Calculated properties

| compound | case | method | remark | result |
|---|---|---|---|---|
| amorphous SiO2 slab bearing 4.1 OH per square nanometer of surface | band of the Si-O stretch of OH bonded to Si (mixed with the motion of the slab's own bonds; one mode per cell) at the reacting site after the step O-H* + (O)2HfCl2* → (O)3HfCl* + HCl (earlier: HfCl4 binds at O-H and loses Cl as HCl, then the grafted group loses Cl as HCl to another O-H), simulation cell of 1.5 nm² | DFT-PBEsol | not checked against measurements; one small patch, and a learned potential made the glass; the product may have lower forms; rough, from few k-points | absolute IR intensity A per cell (E ∥ surface, both directions summed) 38 km/mol |
| NH2/NH-terminated β-Si3N4(0001) (6.0 NH2 nm⁻², 6.0 NH nm⁻²) | band of the N-H stretch of hydrogen-bonded NH2 bonded to two Si (the lower in wavenumber of 2 such; one mode per cell) at the reacting site before the step N-MoCl4* + NH3 → N-MoCl3(NH2)* + HCl (earlier: MoCl5 binds at N-H and loses Cl as HCl; one surface proton had also moved), simulation cell of 1.5 nm² | r2SCAN+rVV10 | not checked against measurements | per-cell infrared absorption intensity for light polarized normal to the surface 15 km/mol |
| clean Si(111)-2×2 with adatoms | band of the Si-Si stretch of SiH2 bonded to two Si (mixed with the Si-Si stretch of SiH3 bonded to Si; motion of the slab's own bonds; one mode per cell) at the reacting site after the step Si2H6(g) → Si2H5* + H* (at an adatom and the nearest rest atom (bare Si and bare Si)), 1.5 nm² cell | rev-vdW-DF2 | not checked against measurements; the product may have lower forms | per-cell infrared absorption intensity for light polarized normal to the surface 0.0 km/mol |
| hydroxylated (001)-oriented monoclinic HfO2 surface with 7.6 × 10¹⁴ bridging OH/cm² | band of the antisymmetric deformation of CH3 bonded to Si (6 modes per cell) at the reacting site after the step O-H* + SiMe3(NMe2) → O-SiMe3* + HNMe2, simulation cell of 1.1 nm² | DFT-PBEsol | not checked against measurements; the product may have lower forms; rough, from few k-points | absolute IR intensity A per cell (E ∥ surface, both directions summed) 6.7 km/mol |
| Ge(110) with adsorbed H covering the rest of the surface | band of the Ge-H stretch of GeH bonded to four Ge (one mode per cell) at the reacting site after the step GeH3* → GeH* + H2(g) (at two bonded surface atoms (Ge-GeH3 and Ge-H)), simulation cell of 1.4 nm² | DFT-PBEsol | not checked against measurements; the product may have lower forms | per-cell infrared absorption intensity for light polarized normal to the surface 4.6 km/mol |
| α-Al2O3(0001) (hydroxylated, bridging OH: 15.3 nm⁻²) | band of the symmetric Mo-F stretch of F bonded to Mo (mixed with the Al-O stretch of OH bonded to two Al; bend of OH bonded to two Al; one mode per cell) at the reacting site after the step O-H* + MoF6 → O-MoF5* + HF, simulation cell of 1.4 nm² | rev-vdW-DF2 | not checked against measurements; the product may have lower forms | per-cell infrared absorption intensity for light polarized normal to the surface 2.0 km/mol |